DFT results

ZrTa3SiGe3Te4 (Cm)
functional: DFT (PBEsol)
remark: doubtful: it includes the strain energy of another functional's geometry
energy of mixing from ZrTa3Si4Te4 and ZrTa3Ge4Te4 in the I4mm structure: 3.213 meV/atom

ZrTa3Si2Ge2Te4 (Fmm2)
functional: SOGGA11
remark: doubtful: it includes the strain energy of another functional's geometry
energy of mixing from ZrTa3Si4Te4 and ZrTa3Ge4Te4 in the I4mm structure: 4.376 meV/atom